- bare Co(0001), surface Co atom (bonded to 9 Co, and to Cl and W of the adsorbate; level with the adsorbate-free surface's top heavy atom; one of 3 alike) beside the adsorbed product of the step WCl5 → WCl4* + Cl*, coverage 1.19 per nm²: RPBE ΔSCF on r2SCAN+rVV10 geometries (remark: its lab check passed, but had no case like this; the program warned about the relaxation's electronic state; the product may have lower forms; about the mean of a spin-split line) core-level Co 2p3/2 binding-energy shift (relative to the substrate's own line) -0.12 eV